When Bi-IV (space group Cmce) is calculated with GGA-PBE, the density of states within about 0.2 eV of the Fermi level is 0.557 states/eV per atom and the energy relative to the R-3m structure is 75.80 meV/atom.
We ran r2SCAN+D3(BJ)-ATM on BaSrTi2O6 (space group R3m) ((0001) biaxial strain, ε = +2%) and found that its lowest optical phonon at the zone centre (negative if imaginary) is 90.51 cm⁻¹, its mean electronic relative permittivity is 5.270, its long-wavelength refractive index (mean over directions) is 2.296 and its birefringence (extraordinary less ordinary index) is -0.111. In the lab, Ba0.5Sr0.5TiO3 (alloy, Pm-3m) shows an electronic permittivity of 5.43 (298 K, square of refractive index, film deposited at 25% OMR, refractive index squared) and a refractive index of 2.45 (film, at 470 nm, 298 K).
When Cu2BiSbTe4 (space group P21/m) is calculated with PBE+D4, the formation energy is -0.1 eV per atom.
We ran GGA-PBE on HfGeO4 (space group Cmmm) and found that its bulk modulus is 208 GPa. Measurements on HfGeO4 (I41/a) find a bulk modulus of 242 GPa.